Within DFT-LDA, TaMnNi5Rh [Pmmm] (+1.6% uniaxial strain along [010], other dimensions held) is found to have a N(E) within ~0.2 eV of E<sub>F</sub> of 0.820 states/eV per atom, a spin polarization P close to the Fermi level of 11.62 % and a largest local spin magnetic moment μ<sub>spin</sub> of 3.237 μ_B. Within rev-vdW-DF2, GeSb4STe6 [P-3m1] is found to have a volume per atom of 30.4 Å^3/atom. tetragonal CsRbCa<sub>2</sub>Bi<sub>2</sub> [P4mm] was studied in LDA (VWN), where its calculated minimum direct energy gap equals 0.923 eV. Within DFT (r2SCAN), La2NiVO6 [R-3] (at 1.5 GPa) is found to have a magnetic moment per atom of 0.10 Bohr magnetons per atom. cubic Co<sub>2</sub>FeSi [Fm-3m] (+1.8% shear deformation between [001] and [110]) was studied in MACE-MPA-0 (machine-learned potential), where its strain energy per atom equals 1.699 meV atom⁻¹ and its shearing stress equals 2.733 GPa. Ta5Sb [Cmmm] (at 0.5 GPa) was studied in DFT (r2SCAN), where its N(E) within ~0.2 eV of E<sub>F</sub> equals 0.654 states/eV per atom. Within DFT (PBEsol), orthorhombic Y<sub>3</sub>ZrAs<sub>4</sub> [Cmmm] is found to have a lattice parameter a of 8.004 angstrom, a cell parameter along the b axis of 11.29 angstrom, a c lattice constant of 3.985 angstrom, a ρ<sub>calc</sub> of 6.064 g/cm³ and a mean nearest-neighbour distance of 2.793 angstrom. TiSn3S7Se [R3m] (-1% uniaxial strain along [0001]) was studied in DFT (PBEsol), where its strain energy per atom equals 0.597 meV atom⁻¹ and its longitudinal stress in uniaxial tension (+) or compression (−) equals -0.772 GPa. Within DFT (r2SCAN), orthorhombic Ti<sub>2</sub>Cu<sub>3</sub>Ag<sub>3</sub> [Pmm2] (biaxial ε<sub>∥</sub> = -1.2%, (001) plane) is found to have a maximum first-shell Ti–neighbour separation r<sub>max</sub> of 2.853 angstrom and an out-of-plane strain ε<sub>⊥</sub> for the (001) orientation of 1.119 %. monoclinic La<sub>2</sub>YAg<sub>3</sub>O<sub>6</sub> [C2/m] was studied in SevenNet-l3i5 (machine-learned potential), where its volume per atom equals 18.9 Å^3/atom. tetragonal ZrGaCd<sub>2</sub> [I4/mmm] was studied in DFT (r2SCAN), where its N(E) within ~0.2 eV of E<sub>F</sub> equals 0.775 states/eV per atom and its average Fermi velocity equals 4.521 10⁵ m/s. Within DFT (PBEsol), tetragonal TaNbW<sub>2</sub>Ru<sub>4</sub>Co<sub>8</sub> [I4mm] is found to have a N(E) within ~0.4 eV of E<sub>F</sub> of 0.929 states/eV per atom. tetragonal Ta<sub>4</sub>FeIr<sub>3</sub> [I4/mmm] was studied in rev-vdW-DF2, where its N(E) within ~0.2 eV of E<sub>F</sub> equals 0.887 states/eV per atom. Within DFT-LDA, Nb2Rh2AlSb [I-42d] (remark: doubtful: it includes the strain energy of another functional's geometry) is found to have a formation energy per atom of -0.53 eV/atom. Within MACE-MPA-0 (machine-learned potential), trigonal Ba<sub>3</sub>P<sub>2</sub>O<sub>2</sub>Te<sub>6</sub> [P-3m1] is found to have a single-crystal elastic constant C11 of 16.99 GPa, a single-crystal elastic constant C12 of 29.44 GPa, a single-crystal elastic constant C13 of 18.37 GPa, a single-crystal elastic constant C33 of 74.07 GPa and a single-crystal elastic constant C44 of -12.86 GPa. trigonal CoGe<sub>4</sub> [P3<sub>1</sub>21] was studied in SevenNet-0 (machine-learned potential) (remark: without LO-TO splitting), where its highest-frequency Γ mode without LO–TO splitting equals 225 cm⁻¹.